First-principles data

Compound  Symmetry  Method  Result
Ba2CaO3  P-3m1  r2SCAN  absolute value of eQV_zz/h at the calcium nucleus 2.40 MHz; highest zero-field quadrupole resonance frequency of the Ca nuclei 0.515 MHz
orthorhombic CuCrTiS$_{4}$  Ima2  r2SCAN  absolute value of eQV_zz/h at the chromium nucleus 4.14 MHz; highest zero-field quadrupole resonance frequency of the Cr nuclei 2.30 MHz; main component V$_{zz}$ of the EFG tensor at Ti 1.12 ×10²¹ V/m²; asymmetry parameter of the electric field gradient at Ti 0.26; absolute value of eQV_zz/h at the titanium nucleus 6.69 MHz; highest zero-field quadrupole resonance frequency of the Ti nuclei 1.42 MHz
monoclinic Mg$_{2}$Ag$_{3}$In  C2/c  r2SCAN  absolute value of eQV_zz/h at the indium nucleus 54.1 MHz; highest zero-field quadrupole resonance frequency of the In nuclei 8.44 MHz
trigonal PaVI$_{6}$  P-31m  r2SCAN+U+rVV10  absolute value of eQV_zz/h at the iodine nucleus 333 MHz; highest zero-field quadrupole resonance frequency of the I nuclei 90.4 MHz
tetragonal Ba$_{2}$Cr$_{2}$OSe$_{2}$F$_{2}$  I4/mmm  r2SCAN  absolute value of eQV_zz/h at the chromium nucleus 22.0 MHz; highest zero-field quadrupole resonance frequency of the Cr nuclei 11.0 MHz; main component V$_{zz}$ of the EFG tensor at O -6.75 ×10²¹ V/m²; asymmetry parameter of the electric field gradient at O 0.00; absolute value of eQV_zz/h at the oxygen nucleus 4.18 MHz; highest zero-field quadrupole resonance frequency of the O nuclei 1.25 MHz
rhombohedral LaPd$_{2}$Zn  R-3m  r2SCAN  absolute value of eQV_zz/h at the palladium nucleus 137 MHz; highest zero-field quadrupole resonance frequency of the Pd nuclei 41.0 MHz; main component V$_{zz}$ of the EFG tensor at Zn 7.41 ×10²¹ V/m²; asymmetry parameter of the electric field gradient at Zn 0.00; absolute value of eQV_zz/h at the zinc nucleus 21.9 MHz; highest zero-field quadrupole resonance frequency of the Zn nuclei 6.56 MHz
tetragonal MnPd$_{14}$Al  P4/mmm  r2SCAN  absolute value of eQV_zz/h at the aluminum nucleus 1.41 MHz; highest zero-field quadrupole resonance frequency of the Al nuclei 0.424 MHz
VCu2  P6/mmm  r2SCAN  absolute value of eQV_zz/h at the copper nucleus 8.74 MHz; highest zero-field quadrupole resonance frequency of the Cu nuclei 4.37 MHz